First-principles data

| formula | symmetry | case | method | remark | result |
|---|---|---|---|---|---|
| α-cristobalite SiO2(101) with 4.9 single silanols per nm² | - | band of the skeletal bend at CH bonded to two C and Ru (mixed with the Ru-C stretch of C bonded to O and Ru; skeletal bend at Ru bonded to six C and O; the lower in wavenumber of 2 such; one mode per cell) at the reacting site after the step Ru(chd)(CO)3 → Ru(chd)(CO)2* + CO (chd = 1,3-cyclohexadiene), 1.6 nm² cell | rev-vdW-DF2 | such values missed their lab check in r2SCAN+rVV10; the product may have lower forms | harmonic wavenumber 532 cm-1 |
| a-Ga2O3 | - | Ga atom (bonded to 4 O at 1.79 to 1.92 Å), defect-free, quenched sample 8 | LAK on r2SCAN geometries | such values missed their lab check; a learned potential made the glass | quadrupole coupling C_Q of ⁷¹Ga 14.7 MHz |
| bixbyite In2O3 | Ia-3 | N on O's site next to Zn on In's site, charge +1, spin 1/2, on the In site with 6 O at a mean 2.19 Å, about C1 symmetry, nucleus: In with 5 O at 2.09 to 2.19 Å, 3.44 Å from the atom with the most spin | hybrid DFT (HSE06) | - | quadrupole coupling eQVzz/h of ¹¹⁵In 299 MHz; field-gradient asymmetry η 0.27; net spin on the atom (in its Voronoi cell) 0.001 electrons; net d spin on the atom (in its PAW sphere) 0.001 electrons |
| 4H-silicon carbide | - | Mg-As pair (Mg_Si–As_Si), 4H polytype, charge 0, spin 1/2, on the quasi-cubic site of Si and the quasi-cubic site of Si, about C1 symmetry, nucleus: Mg with 4 C at 2.06 to 2.17 Å, part of the defect, 2.17 Å from the atom with the most spin | PBEsol on HSE06 geometries | - | quadrupole coupling eQVzz/h of ²⁵Mg 11.9 MHz; net spin on the atom (in its Voronoi cell) 0.045 electrons |
| Te impurity at the coincidence interface of (111)-oriented Cu and (0001)-oriented Ru | - | one solute atom per 0.72 nm², matched at 13:12 surface cells, rotated by 16.1°, Ru strained by -2.7% and -2.7% | DFT (r2SCAN) | not checked against measurements; an idealized interface, with no sites tried inside the Ru; the conductor would break within itself first | free-surface segregation energy from a substitutional site in bulk Cu (negative if bound) (solute on the Ru fracture surface) -3.67 eV |
| H/Ge(100)-(2×1) with H-Ge-Ge-H dimers | - | etch step (*Ge)2(*GeH)Ge(OH) + H2O(g) + NH3(g) → (*Ge)2Ge(OH)2 + *GeH2 + NH3(g) (H2O breaking the Ge-Ge dimer bond, with NH3 as the proton's relay), 1.28 nm² cell | HSE06-D3(BJ)//r2SCAN+rVV10 with a ωB97M-V cluster correction | not checked against measurements | co-adsorption energy of both molecules before reaction (negative if bound) -0.91 eV |
| CaF2(111) surface | - | reaction Ca* + F* + CH3OH(g) → Ca(OCH3)* + HF(g) at a top Ca atom (originally bonded to 7 F), 1.52 nm² cell | rev-vdW-DF2//r2SCAN+rVV10 | not checked against measurements | reaction energy of the ligand's uptake 0.75 eV |
| aluminum nitride (AlN) | - | Al-site Co, net spin 5 μB at charge +1 and 4 μB at charge 0 | hybrid DFT (HSE06) | such values missed their lab check | emission width at 0 K (electron capture at charge +1) 0.53 eV |
| fluorinated monoclinic HfO2(-111), with 18.3 F per nm² | - | reaction HfCl* + 3 F* → Hf vacancy + HfF3Cl(g) at a top Hf atom (originally bonded to 6 F; already out on the surface, 6.3 Å from its lattice site), in a rebuilt form of the surface, 1.31 nm² cell | HSE06-D3(BJ)//r2SCAN+rVV10 | not checked against measurements; the surface has many rebuilt forms, and lower ones may exist; the surface is metastable, as it has a lower form | desorption energy of the etch product 2.46 eV |
| gallium nitride (GaN) | - | Si-Cd pair (Si_Ga–Cd_Ga), charge 0, atom: N with 1 Si at 1.73 Å, 2 Ga at 1.95 to 1.96 Å and 1 Cd at 2.23 Å, 1.7 Å from the defect | r2SCAN ΔSCF | such values missed their lab check | core-level N 1s binding-energy shift (relative to the perfect crystal) -0.08 eV; initial-state part of the N 1s shift (relative to the perfect crystal) -0.20 eV; final-state (screening) part of the N 1s shift (relative to the perfect crystal) 0.12 eV |
| Si0.5Ge0.5(100) surface with OH on the Si atom and H on the Ge atom of every dimer, on alternating sides of the dimer row | - | etch step (*Ge)2(*GeH)Si(OH) + H2O(g) + H2O(g) → (*Ge)2Si(OH)2 + *GeH2 + H2O(g) (H2O breaking the Si-Ge dimer bond, with a second H2O as the proton's relay), at the Si that starts bonded to O at 1.66, Ge at 2.39, Ge at 2.39 and Ge at 2.46 Å, whose 2.46 Å bond breaks, 1.22 nm² cell | transition-state theory on RPBE//r2SCAN+rVV10 | r2SCAN+rVV10 missed its lab check on barriers; a higher saddle may lie on the way; one random arrangement of the alloy | log10 of the rate constant of crossing the barrier in s⁻¹ (from the adsorbed state, 25 °C) -11.2; log10 of the rate constant of crossing the barrier in s⁻¹ (from the adsorbed state, 250 °C) -1.9; log10 of the rate constant of crossing the barrier in s⁻¹ (from the adsorbed state, 600 °C) 3.0 |
| a-In–Ga–Zn–O with cation ratio In:Ga:Zn = 1:1:4 | - | Zn atom (bonded to 4 O at 1.86 to 2.07 Å), defect-free, quenched sample 6 | r2SCAN with semicore states | such values missed their lab check; a learned potential made the glass | quadrupole coupling C_Q of ⁶⁷Zn 24.1 MHz |
| 3-layer stack of α-In2Se3 (fourfold side down) in AbBcA CaAbC BcCaB stacking | - | sites lettered from the bottom, anions in capitals | DFT (LDA) | not checked against measurements; rough, as the gap is nearly or fully closed; the LDA lacks long-range dispersion | interlayer binding energy (per interface) 11.65 meV/Å² |
| HCOOH* decomposition to CHOH* and O* on the (321) face of molybdenum carrying 1.8 acetylacetonate groups per square nanometer | - | 1.67 nm² cell, acac: acetylacetonate | r2SCAN+rVV10//rev-vdW-DF2 | the same calculation in rev-vdW-DF2 missed its lab check on clean surfaces' barriers; the layer has a lower arrangement that the search missed | activation barrier from the adsorbed reactant 0.68 eV; reverse activation barrier from the separately adsorbed products 1.85 eV |
| monolayer AlSe (GaSe type) on monolayer HfSe2, antiparallel-stacked, AbC BaaB | - | sites lettered from the bottom, anions in capitals, strained to a common lattice | DFT (LDA) | not checked against measurements | valence band maximum relative to the vacuum above -5.586 eV; conduction band minimum relative to the vacuum above -5.272 eV |
| a-In–Ga–Zn–O with cation ratio In:Ga:Zn = 2:1:1 | - | In atom (bonded to 5 O; to 6 O without the defect; 3.56 Å from the defect) at an O vacancy holding two H (charge 0; as two H on metals; the missing O was bonded to 3 In; nearest metals In at 1.9 Å, In at 2.1 Å, In at 2.3 Å, In at 3.1 Å and Ga at 3.4 Å) | DFT (r2SCAN) | such values missed their lab check, which had only other elements; a learned potential made the glass; the sign means little, as η is near 1 | quadrupole coupling C_Q of ¹¹⁵In 145 MHz; field-gradient asymmetry η 0.91 |
| Ru substituting for Si at the coincidence interface of C54 TiSi2(001) with Ti-terminated TiN(111) | - | one solute atom per 1.38 nm², matched at 7:19 surface cells, rotated by 4.2°, TiN strained by -3.1% and -3.6%, with a the shortest axis and c the longest | DFT (r2SCAN) | not checked against measurements; an idealized interface, with no sites tried inside the TiN; may depend strongly on the coverage; the host has moments that may be an artifact; the interface was relaxed in a higher electronic state; the conductor would break within itself first | free-surface segregation energy from a substitutional site in bulk TiSi2 (negative if bound) (solute on the TiN fracture surface) -0.53 eV |
| the aqueous cleavage of the Si-Si bond of SiF3-SiH2PH2 (a cluster model of phosphorus-doped silicon) by HF | - | 3 further explicit waters, etchant at 1 mol/L, associative path | ωB97M-V/SMD//B3LYP-D4 | this method missed its lab check | Gibbs energy barrier at 25 °C (largest rise from the reactants or any minimum reached first) 104.8 kJ/mol; log10 of the Eyring rate per bond in s⁻¹ (25 °C, 1 mol/L of etchant) -5.6; log10 of the second-order Eyring rate constant per bond in L mol⁻¹ s⁻¹ (25 °C, dilute limit) -5.6 |
| Si-O bond-breaking step in wet etching of low-k SiCOH (modeled by the Si(CH3)(OH)2-OSiH3 cluster) by aqueous HF2⁻ | - | 2 further explicit waters, etchant at 1 mol/L, associative path | LC-ωPBE-D3(BJ)/SMD//B3LYP-D4 | this method missed its lab check; the change with temperature is unreliable | log10 of the Eyring rate per bond in s⁻¹ (80 °C, 1 mol/L of etchant) 2.2 |
| the reaction CH3CH2OH* → CH3CHOH* + H* on Ru(0001) precovered with 1.3 cod per nm² | - | 1.59 nm² cell, cod: 1,5-cyclooctadiene | optB88-vdW//rev-vdW-DF2 | the same calculation in rev-vdW-DF2 missed its lab check on clean surfaces' barriers | activation barrier from the adsorbed reactant 0.97 eV; reverse activation barrier from the separately adsorbed products 1.02 eV |
| Zn_i in amorphous WSi2 | - | relaxed from the largest voids, mean over sites | PBEsol on r2SCAN geometries | the same calculation in r2SCAN missed its lab check; a learned potential made the glass; some hops end in hardly any well; the glass settled further at some sites; other atoms move most in some hops; single hops understate the barrier to diffusion | barrier of the easiest single hop 0.96 eV; solution energy at the easiest hop's saddle (against bulk Zn) 1.10 eV |
| bare monoclinic HfO2(001) | - | F atom (bonded to Si) of intact adsorbed SiF4, coverage 0.95 per nm² | r2SCAN ΔSCF on r2SCAN+rVV10 geometries | not checked against measurements; the surface is metastable, as it has a lower form; at best metastable, as a reacted form is lower; a bond of the surface opens | core-level F 1s binding-energy shift (relative to F bonded to Si in gaseous SiF4) -1.76 eV; initial-state part of the F 1s shift (relative to F bonded to Si in gaseous SiF4) -0.41 eV; final-state (screening) part of the F 1s shift (relative to F bonded to Si in gaseous SiF4) -1.35 eV |
| gas-phase silylation Ir(Me-amd)(CO)2 + Si2H6 → Ir(SiH3)(CO)2 + SiH3N(C(CH3)(NCH3))(CH3) | - | Me-amd: N,N'-dimethylacetamidinate | PW6B95-D3(BJ)//ωB97X-D3(BJ) | not checked against measurements | reaction enthalpy at 298 K 59.5 kJ/mol |
| diamond(111) with one C–H bond at each surface C atom | - | band of the umbrella of CH3 bonded to N (mixed with the antisymmetric deformation of CH3 bonded to N; 6 modes per cell) at the reacting site after the step C-H* + Hf(NMe2)4 → C-Hf(NMe2)3* + HNMe2, 0.9 nm² cell | r2SCAN+rVV10 | not checked against measurements; the product may have lower forms | infrared intensity (per cell, field normal to the surface) 0.4 km/mol |
| amorphous InGaZnO4 with a low mass density of 5.53 g cm⁻³ | - | O atom (bonded to 4 Zn; to 5 Zn without the defect; 3.41 Å from the defect) at an O vacancy (charge +2; the missing O was bonded to 1 In, 1 Ga and 2 Zn; nearest metals Zn at 1.5 Å, Ga at 2.3 Å, In at 2.4 Å, Ga at 3.2 Å and Zn at 3.3 Å) | DFT (r2SCAN) | not checked against measurements; a learned potential made the glass; without the cell's charged background, about 0.2 eV higher per unit of positive charge; with the core hole its sign may differ | initial-state O 1s binding-energy shift (relative to its element's mean in the defect-free film) 0.22 eV; initial-state O 1s binding-energy shift (relative to the same atom without the defect) -0.17 eV |
| beta-silicon nitride | - | Hf-B pair (Hf_Si–B_Si), charge 0, spin 1/2, about Cs symmetry | r2SCAN on HSE06 geometries | - | net spin on all the B atoms -0.01 electrons; net spin on all the Hf atoms -0.01 electrons; net spin on all the N atoms 1.02 electrons; net spin on all the Si atoms 0.01 electrons |
| AlSc | Pm-3m, No. 221 | isolated [110] nanowire with a diameter of 1.36 nm, made, 36 atoms per repeat, as Al18Sc18 | DFT (r2SCAN) | magnetic here, unlike the bulk, perhaps spuriously | mean change in bond length on relaxing from the ideal cut -0.7 %; largest distance between nuclei across the wire 12.4 Å |
| amorphous In-Ga-Zn oxide (In:Ga:Zn = 1:2:1) | - | O atom (bonded to 2 Ga and 2 Zn; 3.25 Å from the defect) at an O vacancy holding one H (charge -1; as H on metal; the missing O was bonded to 1 In, 1 Ga and 1 Zn; nearest metals Ga at 1.6 Å, Zn at 1.7 Å, In at 2.5 Å, Zn at 3.2 Å and Ga at 3.2 Å) | HSE06 on r2SCAN geometries | such values missed their lab check; a learned potential made the glass; metals trap two of the electrons, and in HSE06 such forms are almost never as stable as charge +1 | quadrupole coupling C_Q of ¹⁷O -2.29 MHz |
| otherwise clean GaSb(110) surface | - | reaction C(CH3)3* → H* + CH2C(CH3)2(g) (β-hydride elimination; the group's β H atom goes to a surface Sb atom that is bonded to its site) at two bonded surface atoms (Ga-C(CH3)3 and bare Sb), 1.58 nm² cell | r2SCAN+rVV10 | - | zero-point correction to the activation barrier (from the start of the path) -0.21 eV; zero-point correction to the reaction energy (to the separated products) -0.17 eV |
| amorphous InGaO_x (In/Ga = 2/1) | - | O atom (bonded to 4 In at 2.11 to 2.22 Å), defect-free, quenched sample 5 | r2SCAN with semicore states | such values missed their lab check; a learned potential made the glass | quadrupole coupling C_Q of ¹⁷O -1.38 MHz |
| surface reaction Ni(tmeda)Cl2(a) + Al(CH3)2Cl(a) → Ni(tmeda)Cl(a) + Al(CH3)2Cl2(a) on a slab of Al-terminated Ni2Al3(10-11) | - | tmeda: tetramethylethylenediamine | optB88-vdW//rev-vdW-DF2 | the same calculation in rev-vdW-DF2 missed its lab check; only an estimate, as no saddle converged; further bonds break past the saddle | activation barrier from the separately adsorbed reactants 0.36 eV |
| the aqueous cleavage of the Ge-N bond of GeF3-NH2 (a cluster model of the oxidised surface of a nitride of Ge) by water | - | 3 further explicit waters, in pure water, associative path | DLPNO-CCSD(T)/CBS//B3LYP-D4 plus ωB97M-V/SMD solvation | this method missed its lab check | Gibbs energy of the reactant complex relative to the separated reactants (25 °C) 27.9 kJ/mol; Gibbs energy of the first intermediate relative to the separated reactants (adduct, 25 °C) -5.1 kJ/mol; Gibbs energy of the second transition state relative to the separated reactants (H transfer, 25 °C) 3.7 kJ/mol; Gibbs energy of the second intermediate relative to the separated reactants (adduct, 25 °C) -4.5 kJ/mol; Gibbs energy of the third transition state relative to the separated reactants (2 H transfers, 25 °C) 2.1 kJ/mol; Gibbs energy of the third intermediate relative to the separated reactants (adduct, 25 °C) -41.4 kJ/mol |